With LDA, we obtain for Ti2TaC2Si [P3m1, trigonal] (shear strain of +4.5% between the [1-100] and [11-20] directions) (remark: doubtful: the average over energy may be far from the value at the Fermi level itself, and can even change the other way) a DOS within ~0.4 eV of EF of 0.337 states/eV per atom.
Calculations on ordered Si1.5Ge0.5C [Cm, monoclinic] ((001) plane strained biaxially by -0.8%) with PBEsol yield a DOS within ~0.4 eV of EF of 0.148 states/eV per atom and an average in-plane stress (tensile positive) of -2.297 GPa.
With PBEsol, we obtain for Zn2CdPtSc2 [Amm2, orthorhombic] (shear strain of +1.2% between the [100] and [010] directions) a DOS within ~0.4 eV of EF of 0.746 states/eV per atom, an elastic strain energy of 0.368 meV/atom and a shear stress of 0.599 GPa.
Calculations on SiZr5N6 [C2/m, monoclinic] with PBE yield a DOS within ~0.4 eV of EF of 0.283 states/eV per atom.
With LDA, we obtain for TiMoTe4 [C2/m] a DOS within ~0.4 eV of EF of 0.727 states/eV per atom.
With PW91, we obtain for Ni7FeMn6 [P4/mmm, tetragonal] ((001) plane strained biaxially by -4.5%) a DOS within ~0.4 eV of EF of 0.693 states/eV per atom, a spin polarisation of the electronic states near the Fermi level of -46.57 % and a maximum site-projected spin moment of 3.648 μ_B.
With revPBE+D3(BJ), we obtain for Bi7AsSe4 [P3m1, trigonal] a DOS within ~0.4 eV of EF of 0.388 states/eV per atom.
Calculations on CuCo7Ta4 [C2/m, monoclinic] with SCAN yield a DOS within ~0.4 eV of EF of 1.173 states/eV per atom.
With PBEsol, we obtain for NbTiC2 [P4/mmm, tetragonal] a DOS within ~0.4 eV of EF of 0.318 states/eV per atom and an energy per atom referenced to the R-3m atomic arrangement of 1.263 meV/atom.
With revPBE, we obtain for Pt3RuZr4Si4 [Pm, monoclinic] a DOS within ~0.4 eV of EF of 0.515 states/eV per atom.
With PBEsol, we obtain for RhRu5 [Pmm2, orthorhombic] ((001) plane strained biaxially by +2%) a DOS within ~0.4 eV of EF of 0.977 states/eV per atom.
Calculations on ReMo3S5Se3 [P3m1, trigonal] (under biaxial strain of +1.6% in the (0001) plane, other dimensions fixed) with PBE+D3(BJ) (remark: doubtful) yield a DOS within ~0.4 eV of EF of 0.245 states/eV per atom and a spin polarisation of the electronic states near the Fermi level of 15.63 %.
Calculations on SnSeClI [Cm, monoclinic] with PBE+D3 yield a DOS within ~0.4 eV of EF of 0.237 states/eV per atom.
With r2SCAN, we obtain for Nb5N6 [P6_3/mcm, hexagonal] ((11-20) plane strained biaxially by -2%) (remark: doubtful) a DOS within ~0.4 eV of EF of 0.271 states/eV per atom and an elastic strain energy of 17.16 meV/atom.
With LAK, we obtain for TaW4Si7 [Amm2, orthorhombic] (external pressure of 4 GPa) a DOS within ~0.4 eV of EF of 0.298 states/eV per atom.
With PBE, we obtain for ordered Sn0.5Si0.5Pb2 [P3m1, trigonal] a DOS within ~0.4 eV of EF of 0.303 states/eV per atom.
With LDA, we obtain for Bi3In5 [I4/mcm, tetragonal] (uniaxial [110] strain of -3%, laterally clamped) a DOS within ~0.4 eV of EF of 0.468 states/eV per atom and a uniaxial normal stress (compression negative) of -2.664 GPa.
Calculations on Nb3Hf5C8 [P4/mmm, tetragonal] with LAK yield a DOS within ~0.4 eV of EF of 0.210 states/eV per atom.
With r2SCAN, we obtain for Ru3PbO8 [Cmmm, orthorhombic] a DOS within ~0.4 eV of EF of 0.589 states/eV per atom.
With LAK, we obtain for PbSi7C4Ge4 [P3m1, trigonal] (external pressure of 7.5 GPa) a DOS within ~0.4 eV of EF of 0.246 states/eV per atom.
Calculations on PtFeB [Cm, monoclinic] with r2SCAN yield a DOS within ~0.4 eV of EF of 0.490 states/eV per atom, a spin polarisation of the electronic states near the Fermi level of -45.07 % and a maximum site-projected spin moment of 2.873 μ_B.
With r²SCAN+SOC, we obtain for Sn3CuAu2 [P-3m1, trigonal] a DOS within ~0.4 eV of EF of 0.313 states/eV per atom.
Calculations on Pb4AuPd3Cd4 [C222, orthorhombic] with r2SCAN yield a DOS within ~0.4 eV of EF of 0.400 states/eV per atom.
With LDA, we obtain for AlBAs2 [Amm2, orthorhombic] a DOS within ~0.4 eV of EF of 0.115 states/eV per atom.